| Crystal | Symmetry | System | Method | Remark | Result | measured |
|---|---|---|---|---|---|---|
| InScYN3 | Imm2, orthorhombic | - | HSE | - | calculated band gap 2.28 eV | - |
| chalcopyrite zinc germanium arsenide | - | +2.4% biaxial strain in the (001) plane | GGA-PBEsol | - | energy difference ΔE with respect to the unstrained lattice 7.963 meV per atom; ⟨σ∥⟩ (tension positive) 2.297 GPa | - |
| ZnZr5 | P4/mmm, tetragonal | - | r²SCAN | - | lowest zone-center optical phonon frequency (negative if imaginary) 72.50 cm^-1 | - |
| WCd2MgO6 | R3, rhombohedral | on the lattice of MgZn2WO6 | GGA-PBEsol | - | mean nearest-neighbour distance 1.950 Å; mean first-shell distance ⟨R⟩ for the Cd site 2.295 Å | - |
| Ba2La4SO7 | R3m | +4.5% biaxial strain in the (0001) plane, other dimensions held | HSE | - | calculated lowest direct band-gap energy E_dir 4.434 eV; energy difference ΔE with respect to the unstrained lattice 46.45 meV per atom; ⟨σ∥⟩ (tension positive) 6.793 GPa | - |
| Na2KCsC4 | Pmm2, orthorhombic | - | rMS-RPBEl | - | average volume per atom 24.0 Å^3/atom | - |
| Zr2TaIn | P4/mmm | - | PET-OMat-S (machine-learned potential) | - | C44 71.84 GPa; Hill-averaged Poisson ratio 0.347; speed of sound (longitudinal, polycrystalline) 4.070 km/s; polycrystalline transverse sound velocity 1.970 km/s; θD^el 237.2 K | - |
| Al2GaInN3As | Pm, monoclinic | - | OFR2 | - | average DOS within approximately ±0.2 eV of the Fermi level 0.106 states/eV per atom | - |
| CSi7 | Pm | - | GGA-PBEsol | - | crystal density 2.526 g/cc; mean nearest-neighbour distance 2.129 Å; cell parameter a 6.019 Å; lattice constant b 3.608 Å; cell parameter along the c axis 6.317 Å; lattice angle β of the conventional cell 90.50 degrees | - |
| C2H6Zn | P21/c, monoclinic | at 0.5 GPa | rVV10 | without LO-TO splitting | highest phonon wavenumber at q = 0 (without LO–TO splitting) 3035 cm^-1 | - |
| Ca4SbAs | P4/mmm, tetragonal | - | GGA-PBEsol | without LO-TO splitting | highest phonon wavenumber at q = 0 (without LO–TO splitting) 209 cm^-1 | - |
| NiRhNb | I4mm, tetragonal | on the lattice of NbRhAu | r²SCAN | - | average DOS within approximately ±0.2 eV of the Fermi level 0.598 states/eV per atom; mean Fermi velocity ⟨vF⟩ 3.186 10⁵ m/s; unscreened plasma energy averaged over polarisation directions 3.611 eV; basal-plane Drude plasma energy ħω_p 3.831 eV; Drude plasma frequency for light polarized along c 3.127 eV; direction-averaged resistivity scaling figure of merit (ρ0λ) 15.12 10⁻¹⁶ Ω m² | - |
| Ga4NbTa3 | Cm, monoclinic | - | PET-MAD-S 1.6 (machine-learned potential) | - | average volume per atom 16.4 Å^3/atom | - |
| IrRuW2 | I4/mmm, tetragonal | - | r²SCAN | - | basal-plane ρe-ph at 300 K 10.43 μΩ-cm; phonon contribution to the c-axis resistivity at 300 K 14.59 μΩ-cm; electron-phonon coupling strength λ 0.584; electron mean free path λ (300 K) 6.282 nm | - |
| CuNiMg2 | P4/mmm, tetragonal | - | rMS-RPBEl | - | average DOS within approximately ±0.2 eV of the Fermi level 0.467 states/eV per atom; mean Fermi velocity ⟨vF⟩ 6.206 10⁵ m/s | - |
| Zr2Hf | P-6m2, hexagonal | - | HSE | - | calculated band gap 0.00 eV | Zr2Hf (phase not stated): band gap 0 eV (a metal, no gap) |